DFT results

[transition-state theory on optB88-vdW//r2SCAN+rVV10] bare WC(0001), ending in W, tricarbonyl(trimethylenemethane)ruthenium adsorbed on a full inhibitor layer of (dimethylamino)trimethylsilane (bound by SiMe3(NMe2) → SiC4H12N* + CH3*; 1.1 per nm²), 0.88 nm² cell, gas at 10 Pa (remark: not checked against measurements; with estimated vibrations): log10 of the equilibrium fractional coverage by the intact molecule at 250 °C, ignoring reactions = 0.0
[transition-state theory on rev-vdW-DF2//r2SCAN+rVV10] bare cubic TaN(100), distorted, HfCl4 adsorbed on a full inhibitor layer of (dimethylamino)trimethylsilane (bound by SiMe3(NMe2) → SiC5H14N* + ½ H2; 1.9 per nm²), 1.54 nm² cell, gas at 10 Pa (remark: not checked against measurements; its electronic state is in doubt; the ideal slab's distortion is peculiar to this cell; with estimated vibrations): log10 of the equilibrium fractional coverage by the intact molecule at 250 °C, ignoring reactions = 0.0
[transition-state theory on r2SCAN+rVV10] clean Ru(0001), (cyclopentadienyl)tris(dimethylamido)hafnium adsorbed on a full inhibitor layer of octylphosphonic acid (bound by OctPO3H2 → PC8H18O3* + ½ H2; 5.7 per nm²), 1.57 nm² cell, gas at 10 Pa (remark: not checked against measurements; with estimated vibrations): log10 of the equilibrium fractional coverage by the intact molecule at 250 °C, ignoring reactions = -11.3
[transition-state theory on optB88-vdW//r2SCAN+rVV10] clean Mo(110), MoF6 adsorbed on a full inhibitor layer of bis(dimethylamino)dimethylsilane (bound by SiMe2(NMe2)2 → SiC6H17N2* + ½ H2; 2.0 per nm²), less one molecule per cell,, 1.54 nm² cell, gas at 10 Pa (remark: not checked against measurements; with estimated vibrations): log10 of the equilibrium fractional coverage by the intact molecule at 400 °C, ignoring reactions = 0.0
[transition-state theory on r2SCAN+rVV10] TiN(100) (clean surface), tricarbonyl(trimethylenemethane)ruthenium adsorbed on a full inhibitor layer of (dimethylamino)dimethyl(octyl)silane (bound by SiMe2(nOct)(NMe2) → SiC12H28N* + ½ H2; 1.1 per nm²), 1.78 nm² cell, gas at 10 Pa (remark: not checked against measurements; with estimated vibrations): log10 of the equilibrium fractional coverage by the intact molecule at 250 °C, ignoring reactions = -8.9
[transition-state theory on rev-vdW-DF2//r2SCAN+rVV10] hydroxylated monoclinic HfO2(-111) slab with a terminal OH density of 2.3 nm⁻² and a bridging OH density of 2.3 nm⁻², Mo(CO)6 adsorbed, 1.31 nm² cell, gas at 10 Pa (remark: not checked against measurements): log10 of the equilibrium fractional coverage by the intact molecule at 250 °C, ignoring reactions = -8.4
[transition-state theory on HSE06-D3(BJ)//r2SCAN+rVV10] (0001) face of beta-Si3N4 carrying 6.0 silicon-hydrogen bonds and 6.0 NH groups per square nanometre, (cyclopentadienyl)tris(dimethylamido)hafnium adsorbed, 1.50 nm² cell, gas at 10 Pa (remark: not checked against measurements): log10 of the equilibrium fractional coverage by the intact molecule at 250 °C, ignoring reactions = -6.8
[transition-state theory on ωB97M-V//r2SCAN+rVV10] amorphous Al2O3 film surface with an areal OH density of 7.2/nm², H2O adsorbed on a full inhibitor layer of acetylacetone (enol) (bound by Hacac + OH* → C5H7O2* + H2O; 3.6 per nm²), 1.11 nm² cell, gas at 10 Pa (remark: r2SCAN+rVV10 missed its lab check on layers' densities and losses; one patch of a glass that a learned potential made; the slab has a lower form): log10 of the equilibrium fractional coverage by the intact molecule at 250 °C, ignoring reactions = -4.5
[transition-state theory on HSE06-D3(BJ)//r2SCAN+rVV10] Si0.5Ge0.5(100)-(2×1), with one H on each dimer atom, SiH3Cl adsorbed, 1.22 nm² cell, gas at 10 Pa (remark: not checked against measurements; one random arrangement of the alloy): log10 of the equilibrium fractional coverage by the intact molecule at 250 °C, ignoring reactions = -7.9
[transition-state theory on optB88-vdW//r2SCAN+rVV10] clean Cu(111), bis(ethylcyclopentadienyl)ruthenium adsorbed on a full inhibitor layer of isopropanol (bound by iPrOH → C3H7O* + ½ H2; 3.4 per nm²), less one molecule per cell,, 1.48 nm² cell, gas at 10 Pa (remark: not checked against measurements; with estimated vibrations): log10 of the equilibrium fractional coverage by the intact molecule at 250 °C, ignoring reactions = -4.2
[transition-state theory on r2SCAN+rVV10] clean W(110), dimethylbis(methylcyclopentadienyl)hafnium adsorbed on a full inhibitor layer of aniline (bound by aniline → C6H6N* + ½ H2; 2.7 per nm²), less one molecule per cell,, 1.48 nm² cell, gas at 10 Pa (remark: not checked against measurements; with estimated vibrations): log10 of the equilibrium fractional coverage by the intact molecule at 250 °C, ignoring reactions = -3.9
[transition-state theory on ωB97M-V//r2SCAN+rVV10] methylated amorphous SiO2 (a model of SiOCH), with 2.8 Si-CH3 and 1.4 OH per nm², carrying the product of O-H* + Ru(EtCp)(NC4H4) → O-Ru(EtCp)* + pyrrole, H2 adsorbed, 1.45 nm² cell, gas at 10 Pa (remark: not checked against measurements; one patch of a glass that a learned potential made; the reference surface relaxed to a lower form; the slab may have a lower form): log10 of the equilibrium fractional coverage by the intact molecule at 250 °C, ignoring reactions = -5.3
[transition-state theory on rev-vdW-DF2//r2SCAN+rVV10] GaN(0001) surface terminated by OH on three quarters of the top Ga and by H2O on the remaining quarter, HfCl4 adsorbed, 1.05 nm² cell, gas at 10 Pa (remark: not checked against measurements; includes a surface proton's move; the polar slab has an unscreened field; the slab has a lower form): log10 of the equilibrium fractional coverage by the intact molecule at 250 °C, ignoring reactions = -0.1
[transition-state theory on rev-vdW-DF2//r2SCAN+rVV10] hydroxylated monoclinic ZrO2(-111), with 4.5 bridging OH per nm², carrying the product of O-H* + RuCpEt(CO)2 → O-RuEt(CO)2* + CpH, H2 adsorbed, 1.33 nm² cell, gas at 10 Pa (remark: not checked against measurements; the reference surface relaxed to a lower form): log10 of the equilibrium fractional coverage by the intact molecule at 250 °C, ignoring reactions = -7.5
[transition-state theory on r2SCAN+rVV10] amorphous WO3 with 4.1 OH per nm² (a model of tungsten's native oxide), carrying the product of O-H* + Ru(cymene)(chd) → O-Ru(chd)(cymene·H)*, H2 adsorbed, 1.46 nm² cell, gas at 10 Pa (remark: not checked against measurements; one patch of a glass that a learned potential made): log10 of the equilibrium fractional coverage by the intact molecule at 250 °C, ignoring reactions = -7.2
[transition-state theory on r2SCAN+rVV10] clean Rh(111), tetrakis(dimethylamido)hafnium adsorbed on a full inhibitor layer of butanethiol (bound by BuSH → C4H9S* + ½ H2; 7.0 per nm²), 0.99 nm² cell, gas at 10 Pa (remark: not checked against measurements; r2SCAN+rVV10's magnetism here may be an artefact; with estimated vibrations): log10 of the equilibrium fractional coverage by the intact molecule at 250 °C, ignoring reactions = -10.9
[transition-state theory on HSE06-D3(BJ)//r2SCAN+rVV10] wurtzite CoO(0001) with 5.7 bridging OH per nm² (a model of cobalt's native oxide), carrying the product of Mo(CO)6 → Mo(CO)5* + CO, H2 adsorbed, 1.40 nm² cell, gas at 10 Pa (remark: not checked against measurements): log10 of the equilibrium fractional coverage by the intact molecule at 250 °C, ignoring reactions = -7.4
[transition-state theory on optB88-vdW//r2SCAN+rVV10] amorphous InGaZnO4 film surface with an areal OH density of 6.9/nm², bis(ethylcyclopentadienyl)ruthenium adsorbed on a full inhibitor layer of aniline (bound by aniline + OH* → C6H6N* + H2O; 4.3 per nm²), less one molecule per cell,, 1.16 nm² cell, gas at 10 Pa (remark: not checked against measurements; crowded by its periodic images; one patch of a glass that a learned potential made; the slab has a lower form; with estimated vibrations): log10 of the equilibrium fractional coverage by the intact molecule at 250 °C, ignoring reactions = -3.5